Calculated properties

Within PBEsol, neutral antisite Mg on the In sublattice in ordered MgIn1.5Ga0.5O4 (No. 166) (56-atom cell, from the pure elements) is found to have a defect formation enthalpy ΔHf of -0.3 eV.